Computed values

formula, space group, case, theory, remark, result
bare (110) face of molybdenum, -, "MoCl5 adsorbed on a full inhibitor layer of butylphosphonic acid (bound by BuPO3H2 → PC4H10O3* + ½ H2; 5.9 per nm²), less one molecule per cell,, 1.54 nm² slab cell, gas phase at 10 Pa", transition-state theory on optB88-vdW//r2SCAN+rVV10, "not checked against measurements; each molecule is taken to wait as the bound ion; the adsorbed precursor is ionized, so this holds only at about one per cell; the reference layer relaxed to a lower form; with estimated vibrations", "log10 of the equilibrium fractional coverage by the intact molecule, ignoring reactions (400 °C) 0.0"
the aqueous cleavage of the Si-O bond of Si(OH)3-OHf(OH)3 (a cluster model of a silicate of Hf) by acid hydrolysis with H3O⁺, -, "3 further explicit waters, etchant at 1 mol/L, associative path", ωB97M-V/C-PCM//B3LYP-D4, "this method missed its lab check; the metal has fewer neighbors than in many solids, so may react far more easily than its film; the metal may hold too few waters; forms with a further bridge, which can be much lower, were left out", "Gibbs energy barrier at 25 °C (largest rise from the reactants or any minimum reached first) 75.4 kJ/mol; log10 of the Eyring rate per bond in s⁻¹ (25 °C, 1 mol/L of etchant) -0.4"
"monoclinic HfO₂(001) after amination, with 3.8 bridging NH₂ and 3.8 bridging OH per nm²", -, "etch step *Hf + *OH + HCl(g) + H2O(g) → *Hf-Cl + H2O(g) + H2O(g) (HCl turning OH into H2O, with H2O as the proton's relay), cell area 1.06 nm²", r2SCAN+rVV10, "not checked against measurements; other bonds change too; the surface is metastable, as it has a lower form", "reaction energy (from the separated reactants to the separated products) 0.80 eV; reaction energy (from the separated reactants to the adsorbed products, before desorption) -1.91 eV; desorption energy of both gaseous products 2.71 eV"
SiO₂, -, "oxygen recoil atom, α-quartz prototype, PKA CN = 2 (Si), N = 180 atoms, T = 0 K, v0 along [0.1 0.09 -0.19 1], 54° to a PKA→neighbor bond, impact parameter b = 1.3 Å for Si 1.0 Å downrange, E_PKA = 15.7 eV, single run", r2SCAN molecular dynamics, -, potential energy over the perfect crystal's (at 2.45 fs) 1.73 eV; potential energy over the perfect crystal's (at 4.09 fs) 3.58 eV; potential energy over the perfect crystal's (at 5.8 fs) 4.76 eV; potential energy over the perfect crystal's (at 8.6 fs) 5.75 eV; potential energy over the perfect crystal's (at 12.76 fs) 8.14 eV; potential energy over the perfect crystal's (at 18.91 fs) 10.52 eV
adsorbed PH₃ on Co/Si-terminated CoSi₂(110), -, -, RPBE//rev-vdW-DF2, the same calculation in rev-vdW-DF2 missed its lab check on binding energies, harmonic free energy of adsorption at 10 Pa (200 °C) 0.27 eV; harmonic free energy of adsorption at 10 Pa (300 °C) 0.50 eV; harmonic free energy of adsorption at 10 Pa (400 °C) 0.73 eV
gas-phase electron-impact dissociative ionization e + InHCl₂ → InCl₂⁺ + H + 2e, -, -, PBE0-D3(BJ)//ωB97X-D3(BJ), not checked against measurements, thermochemical threshold energy at 0 K 10.85 eV
the gas-phase dissociative ionization e⁻ + Ge(SiH3) → Ge⁺ + SiH3 + 2 e⁻, -, -, CCSD(T)//ωB97X-D3(BJ), not checked against measurements, thermochemical threshold energy at 0 K 10.10 eV
amorphous InGaZnO₄ with a low mass density of 4.75 g cm⁻³, -, "O atom (bonded to 2 In, 1 Ga and 1 Zn; 3.25 Å from the defect) at an O vacancy (charge +2; the missing O was bonded to 2 In and 1 Ga; nearest metals Ga at 2.0 Å, In at 2.4 Å, Zn at 2.8 Å, Ga at 2.8 Å and In at 2.8 Å)", r2SCAN meta-GGA, "not checked against measurements; a learned potential made the glass; includes a lasting rearrangement of the glass; without the cell's charged background, about 0.2 eV higher per unit of positive charge; with the core hole its sign may differ", initial-state O 1s binding-energy shift (relative to its element's mean in the defect-free film) 0.57 eV; initial-state O 1s binding-energy shift (relative to the same atom without the defect) 0.28 eV
isolated system of one neutral cobalt atom and one neutral arsenic atom, -, "head-on approach along the lowest potential curve found, at the stated c.m. energy", scalar-relativistic ωB97M-V, not checked against measurements, distance of closest approach (at 1000 eV) 0.556 Å; distance of closest approach (at 3000 eV) 0.3894 Å
bare (110) face of tungsten, -, "MoCl5 adsorbed on a full inhibitor layer of butyl(dimethylamino)dimethylsilane (bound by SiMe2(nBu)(NMe2) → SiC8H20N* + ½ H2; 2.0 per nm²), 1.48 nm² slab cell, gas phase at 10 Pa", transition-state theory on rev-vdW-DF2//r2SCAN+rVV10, "not checked against measurements; its electronic state is in doubt; the inhibitors move aside, over an unknown barrier; with estimated vibrations", "log10 of the equilibrium fractional coverage by the intact molecule, ignoring reactions (400 °C) 0.0"
one added water molecule (whole or as two hydroxyls) in amorphous Ga-Zn oxide (Ga:Zn = 1:5), -, "at a site beside a void where it rests at charge 0 as two hydroxyls, with O bonded to Ga at 1.83 Å, Zn at 1.89 Å, and O bonded to Zn at 1.97 Å, Zn at 2.07 Å", HISS, "a learned potential made the glass; not checked against measurements, and a related check on crystals missed; one site in one model; includes a lasting rearrangement of the glass", energy as two hydroxyls less that as the whole molecule -0.12 eV
TS1 for W–O cleavage by H₃PO₄ in the WO₃ cluster model WO₂(OH)-OWO₂OH in aqueous solution, -, "3 further explicit waters, etchant at 1 mol/L, a path on which the metal first binds the new group; at this point: W-O forms", B3LYP-D4/C-PCM, -, W-O distance (bond to the leaving group) 1.834 Å; magnitude of the imaginary frequency 58 cm-1; W-O distance (forming bond) 3.028 Å; angle between the forming bond and the bond to the leaving group 79 degrees
CO adsorbed on Si/Ti-terminated C54-TiSi2(131) (axes a < b < c), -, -, optB88-vdW//rev-vdW-DF2, the same calculation in rev-vdW-DF2 missed its lab check, "adsorption energy (negative if bound) -1.81 eV; formation energy (against CH4(g), H2O(g) and H2(g)) 0.82 eV"
"the aqueous conversion of [TeCl3(OH)(H2O)] (distorted square pyramidal, singlet) to [TeCl3(OH)(H2O)2] (octahedral, singlet)", -, balanced by liquid water, LC-ωPBE-D3(BJ)/SMD//B3LYP-D4 with no outer waters, not checked against measurements, standard Gibbs energy change at 25 °C 14.4 kJ/mol
amorphous In-Ga-Zn oxide (In:Ga:Zn = 1:3:2), -, "Ga atom (with a share of the trapped electrons; neighbours O at 1.82, 1.86 and 1.90 Å; nearest metal In at 2.60 Å; 3.54 Å from the defect) at an O vacancy holding one H (charge -1; as H on metal; the missing O was bonded to 1 In, 1 Ga and 1 Zn; nearest metals Zn at 1.8 Å, In at 2.3 Å, Ga at 2.8 Å, Zn at 3.2 Å and Ga at 3.5 Å)", LAK on r2SCAN geometries, "such values missed their lab check; a learned potential made the glass; metals trap two of the electrons, and in HSE06 such forms are almost never as stable as charge +1; includes a lasting rearrangement of the glass; the sign means little, as η is near 1", quadrupole coupling C_Q of ⁷¹Ga 13.6 MHz; field-gradient asymmetry η 0.94
gas-phase reaction SiH3(GeH3) → SiH2 + GeH4, -, -, r2SCAN-D4//ωB97M-V, the same calculation in ωB97M-V missed its lab check; the saddle lies below the separated products, activation enthalpy at 298 K (one step) 193.1 kJ/mol
the gas-phase dissociation AlCl3(PH3) → AlCl2(PH3) + Cl, -, -, ωB97M-V//ωB97X-D3(BJ), not checked against measurements, bond dissociation energy at 0 K 5.28 eV
α-Al2O3, R-3c, interstitial Ar, r2SCAN meta-GGA, "the guest may have taken a host atom's site; this charge state isn't settled; may be far off, from a poor partition", Bader charge of the Ar atom (defect charge +4) -0.09 e
diamond cubic Si, -, "substitutional gold atom neighboring hydrogen at an interstitial site, charge 0, spin 1, about Cs symmetry, nucleus: Si with 1 H at 1.69 Å, 3 Si at 2.33 to 2.35 Å and 1 Au at 2.55 Å, 2.55 Å from the atom with the most spin", DD-PBE0 on HSE06 geometries, the ground state is unsure, net spin on the atom (in its Voronoi cell) 0.092 electrons
ferroelectric o-phase (Pca21) ZrO₂ (001) layer between two grounded C-terminated TaC (111) contacts, -, "d = 8 cation planes, B1-phase TaC strained to be commensurate with the film, one domain, abrupt junctions, P referred to the cubic fluorite parent phase", HSE06 band edges on the r2SCAN+rVV10 line-up, this method missed its lab check; an electrode reconstructed, electron barrier (interface that the polarization points away from) 2.43 eV; electron barrier (interface that the polarization points toward) 2.44 eV; hole barrier (interface that the polarization points away from) 3.17 eV; hole barrier (interface that the polarization points toward) 3.16 eV
organosilicate glass (SiCOH) with CH2 as a quarter of its bridges (modelled as Si32C16O48H32), -, "reaction Si-C + H2O → Si-OH + H-C of one molecule with one Si-C bond, at one 1.84 Å bond picked for a low transition state, with the attacked Si bonded to 2 O and 2 C, and the leaving C to 2 H and 2 Si at angles of 105°, 113° and 122° to the bond, with the molecule beside it, before it reacts", r2SCAN+rVV10, the glass is a bond-switching model, distance from the attacked Si to the leaving C 1.84 Å; distance from the attacked Si to the molecule's O 3.55 Å; distance from the molecule's O to the transferred H 0.97 Å; distance from the leaving C to the transferred H 3.74 Å
the aqueous cleavage of the Si-N bond of Si(OH)F2-NHSiH3 (a cluster model of silicon nitride) by HF, -, "3 further explicit waters, etchant at 1 mol/L, associative path", ωB97M-V/C-PCM//B3LYP-D4, this method missed its lab check, "Gibbs energy of the reactant complex relative to the separated reactants (25 °C) 23.7 kJ/mol; Gibbs energy of the first transition state relative to the separated reactants (Si-F forms and 2 H transfers, 25 °C) 41.5 kJ/mol; Gibbs energy of the first intermediate relative to the separated reactants (adduct, 25 °C) 19.0 kJ/mol; Gibbs energy of the second transition state relative to the separated reactants (H transfer, 25 °C) 22.3 kJ/mol; Gibbs energy of the second intermediate relative to the separated reactants (adduct, 25 °C) -16.3 kJ/mol; Gibbs energy of the product complex relative to the separated reactants (25 °C) -43.2 kJ/mol"
"Lu+Nb co-substituted ZrO₂ with the tetragonal P42/nmc structure (cation-site fractions: 12.5% Lu, 12.5% Nb)", -, "cell and ions relaxed to zero stress, single Zr₂₄Lu₄Nb₄O₆₄ SQS cell", DFT-LDA, not checked against measurements, shortest edge of the pseudocubic cell 5.040 Å; middle edge of the pseudocubic cell 5.061 Å; longest edge of the pseudocubic cell 5.103 Å
GaAs (F-43m) with Zn on 3.7% of the Ga sites (8.1×10²⁰ cm⁻³), -, "periodic array of neutral dopants, at the undoped r2SCAN lattice, no spin-orbit coupling", r2SCAN meta-GGA, not checked against measurements, "band velocity relative to the undoped band's (corrected for the array's band folding, at the Fermi surface) 0.99; spectral weight kept by the unfolded band (at the Fermi surface) 95 %; share of the band on Zn (at the Fermi surface) 2.8 %; share of the band on the replaced atom before doping (at the Fermi surface) 1.0 %"